First-principles data

[PBEsol on rescaled r2SCAN geometries (VASP)] SiC (space group P6_3mc), Si on C's site at the single Shockley stacking fault (3,1) on (0001), polytype: 4H, Zhdanov order: towards the Si face, charge: 0, reference: same defect at the cubic site in bulk (remark: not checked against measurements): segregation energy in a cubic-stacked layer 0.9 Å from the fault centre towards the cation face = 0.009 eV, relative defect energy ΔE at a cubic (k) site 1.6 Å from the fault mid-plane towards the anion-polar face = 0.029 eV